Simulation summary

* PbSnCd$_2$Ge$_2$P$_2$As$_2$ in P1, triclinic, +1.6% biaxial strain in the (100) plane: GGA-PBEsol (remark: without LO-TO splitting) top optical phonon 318 cm⁻¹
* Pb$_2$Sn$_2$SSe$_2$Te in Pmm2, orthorhombic: optB86b-vdW volume 29.3 Å³ per atom
* GaInBa$_6$O$_{10}$ in I$\bar{4}$2m, tetragonal: GGA-PBEsol (remark: without LO-TO splitting) top optical phonon 618 cm⁻¹
* PbAl$_2$Fe$_3$ in P$\bar{3}$m1, trigonal: GGA-PBEsol bulk modulus 173 GPa
* Zn$_6$Pd$_3$Ta$_2$Zr in Imm2, orthorhombic: TM (remark: doubtful: it includes the strain energy of another functional's geometry) energy of formation -0.24 eV per atom
* Hg6ZnS2Se5 in R3m: PET-OMAD-S (machine-learned potential) (remark: without LO-TO splitting) top optical phonon 258 cm⁻¹
* NiAs-type TiSe: GGA-PBEsol lowest optical phonon at the zone centre (negative if imaginary) 174.7 cm⁻¹
* delafossite PdCoO2 in R-3m, +1.2% biaxial strain in the (0001) plane: r²SCAN strain normal to the (0001) plane -0.555 %
* VTeCl in C2/m: rVV10 lowest optical phonon at the zone centre (negative if imaginary) 78.48 cm⁻¹
* Mo$_3$TiSi$_2$C$_6$ in P3m1, trigonal, +1.5% uniaxial strain along [0001], other dimensions held: HSE calculated band gap 0.00 eV
* AlGaNAs in Pmc21: r²SCAN highest zone-centre vibration of the computed cell 548.4 cm⁻¹
* Sc2TiO in Cmmm: r²SCAN energy of formation -1.51 eV per atom
* RuNi2Cu in P-6m2: GGA-PBEsol energy of formation 0.10 eV per atom
* In$_3$Mg in Pm$\bar{3}$m, cubic: vdW-DF3-opt2 volume 24.4 Å³ per atom
* Zn$_3$Hg$_2$STe$_4$ in R3m, rhombohedral: HISS calculated smallest direct gap 0.821 eV, hole mass (harmonic mean over directions) 0.201 m_e
* Pt2CoNi in C2/m: MS0 (remark: doubtful: it includes the strain energy of another functional's geometry) energy of formation -0.26 eV per atom
* KCsSe$_6$At$_2$ in R3, rhombohedral: GGA-PBEsol (remark: doubtful) hole mass (harmonic mean over directions) 5.776 m_e
* Y2Rh4AlGa3 in Amm2: LDA (remark: doubtful: it includes the strain energy of another functional's geometry) energy of formation -0.83 eV per atom
* Al$_2$Sr$_3$As$_4$ in C2/c, monoclinic, +0.75% biaxial strain in the (100) plane: GGA-PBEsol (remark: doubtful) mean electronic relative permittivity 9.578, long-wavelength refractive index (mean over directions) 3.095
* corundum-type In$_2$O$_3$ in R$\bar{3}$c, rhombohedral: HSE calculated smallest direct gap 2.740 eV [experiment: In2O3 (cubic, Ia-3): band gap = 2.8 eV]
* Co2Fe3 in C2/m: MEAM (force field) lowest optical phonon at the zone centre (negative if imaginary) 97.86 cm⁻¹
* PtN2O2 in R-3m, at 2 GPa: rVV10 volume 13.0 Å³ per atom
* ReBa$_2$H$_7$ in Cm, monoclinic: RPA@r2SCAN (remark: doubtful: it includes the strain energy of another functional's geometry) energy of formation -0.42 eV per atom
* GaAg$_2$CaGe in I4mm, tetragonal: r²SCAN (remark: without LO-TO splitting) top optical phonon 232 cm⁻¹
* CuPt$_7$ in Fm$\bar{3}$m, cubic: LAK (remark: doubtful: it includes the strain energy of another functional's geometry) energy of formation -0.07 eV per atom
* ScSrAs in P4/nmm, tetragonal: MACE-MPA-0 (machine-learned potential) energy of formation -0.90 eV per atom
* RbSbF$_6$ in R$\bar{3}$, rhombohedral: HSE calculated band gap 8.09 eV
* BiGaK$_2$O$_4$ in P2/m, monoclinic: GGA-PBEsol (remark: doubtful: two programs disagree under PBEsol) lowest optical phonon at the zone centre (negative if imaginary) -67.06 cm⁻¹
* Na2GeTeO6 in R-3, on the lattice of Na2TiTeO6: HSE lowest optical phonon at the zone centre (negative if imaginary) 84.29 cm⁻¹
* VLiNaKSe$_4$ in I$\bar{4}$, tetragonal: SevenNet-l3i5 (machine-learned potential) volume 28.0 Å³ per atom
* Bi$_3$SbO$_2$Se$_4$ in Cm, monoclinic: r²SCAN (remark: doubtful: the cell and its end members may not have kept one structure) energy of mixing from Bi2OSe2 and Sb2OSe2 in the Cmc21 structure -17.55 meV/atom
* ZrMgN$_2$ in I4$_1$/amd, tetragonal: GGA-PBEsol lowest optical phonon at the zone centre (negative if imaginary) 175.1 cm⁻¹